Calculated properties

Within PBE, VWSi4 [C2/m, No. 12] is found to have a cell parameter a of 8.472 Å, a b-axis length of 3.199 Å, a cell parameter along the c axis of 6.366 Å, a density of 7.208 g/cm³, an average nearest-neighbor distance ⟨dNN⟩ of 2.582 Å and a conventional-cell β of 112.1 degrees.
Experiment gives SrS (Fm-3m) a = 6.02 Å (cubic). rock-salt strontium sulfide was studied in PBEsol, where its cell parameter a equals 5.977 Å.
Ge substituting for As (site 1 of 3) in Al5PAs3Sb [R3m] (1 in 12) was studied in r²SCAN, where its cell parameter a equals 4.042 Å, its cell parameter along the c axis equals 50.10 Å, its ⟨dNN⟩ (dopant site, 4-fold coordination) equals 2.445 Å and its ΔV_atom/V_atom equals 0.046 %.
Within PBEsol, a sheet of HfZrSnSe6 is found to have a cell parameter a of 6.519 Å and a z_max − z_min of the atomic positions of 3.167 Å.
The point defect C_N (site 4 of 4) in Hf3Zr3N4O6 [Cm, No. 8] (with 12.5% carbon) was studied in PBE, where its cell parameter a equals 10.58 Å, its b-axis length equals 4.083 Å, its cell parameter along the c axis equals 10.63 Å, its ⟨dNN⟩ (dopant site, 4-fold coordination) equals 2.180 Å and its ΔV_atom/V_atom equals 0.621 %.
Within PBE+D3(BJ), Bi substituting for Te in MoReS3Te [P3m1] (1 in 4) is found to have a cell parameter a of 3.191 Å, a cell parameter along the c axis of 12.65 Å, a ⟨dNN⟩ (dopant site, 3-fold coordination) of 2.932 Å and a ΔV_atom/V_atom of 0.690 %.
Within PBEsol, the point defect Al_Si in LaLuSi2O7 [C2, No. 5] (with 25% aluminum) is found to have a cell parameter a of 7.047 Å, a b-axis length of 9.027 Å, a cell parameter along the c axis of 4.774 Å, a ⟨dNN⟩ (dopant site, 4-fold coordination) of 1.763 Å and a ΔV_atom/V_atom of 1.296 %.
Within PBE+D3(BJ), InGaSSe [R3m, No. 160] is found to have a cell parameter a of 3.819 Å and a cell parameter along the c axis of 23.98 Å.
InScAl2O6 [P21/c, No. 14] was studied in PBE, where its cell parameter a equals 8.511 Å, its b-axis length equals 5.136 Å, its cell parameter along the c axis equals 5.158 Å, its density equals 4.569 g/cm³, its average nearest-neighbor distance ⟨dNN⟩ equals 1.851 Å and its conventional-cell β equals 93.28 degrees.
The point defect Ge_Si in ZrCuSiAs [P4/nmm, No. 129] (+2% biaxial strain in the (001) plane (indexed on the ordered cell), 12.5% Ge doping) was studied in PBEsol, where its cell parameter a equals 3.712 Å, its cell parameter along the c axis equals 9.338 Å, its ⟨dNN⟩ (dopant site, 8-fold coordination) equals 2.743 Å and its ΔV_atom/V_atom equals 0.042 %.
PdNiGe2 [Pmn21, No. 31] was studied in PBEsol, where its cell parameter a equals 3.479 Å, its b-axis length equals 5.579 Å, its cell parameter along the c axis equals 5.990 Å, its density equals 8.868 g/cm³, its average nearest-neighbor distance ⟨dNN⟩ equals 2.404 Å and its closest atom–atom distance equals 2.399 Å.
The point defect B_C in TiZrCN [R3m, No. 160] (1 out of 7) was studied in r²SCAN, where its cell parameter a equals 3.178 Å, its cell parameter along the c axis equals 15.55 Å, its ⟨dNN⟩ (dopant site, 6-fold coordination) equals 2.266 Å and its ΔV_atom/V_atom equals 0.840 %.